{"compound": "reaction Si3H8* → SiH3SiH2* + SiH3* on Ni-terminated δ-Ni2Si(100) (axes b < a < c) precovered with 13.4 Si per nm²", "system": "surface cell area 1.05 nm²", "method": "harmonic transition-state theory on RPBE//rev-vdW-DF2", "remark": "the surface itself rearranges; the reactant is unbound in this method, so this means little", "base-10 logarithm of the forward reaction rate constant in s⁻¹ at 200 °C": 3.4, "base-10 logarithm of the forward reaction rate constant in s⁻¹ at 300 °C": 4.9, "base-10 logarithm of the forward reaction rate constant in s⁻¹ at 400 °C": 5.9}
{"compound": "reaction AlCpI2* → AlCpI* + I* on Al/Rh-terminated RhAl(110)", "method": "harmonic transition-state theory on r2SCAN+rVV10//rev-vdW-DF2", "remark": "the same calculation in rev-vdW-DF2 missed its lab check on barriers; an adsorbate's ring lies on the surface, and has nearly left its metal", "base-10 logarithm of the forward reaction rate constant in s⁻¹ at 200 °C": 10.3, "base-10 logarithm of the forward reaction rate constant in s⁻¹ at 300 °C": 10.7, "base-10 logarithm of the forward reaction rate constant in s⁻¹ at 400 °C": 11.0, "log10 kb (s⁻¹ per site, unit coverages) at 300 °C": 5.6}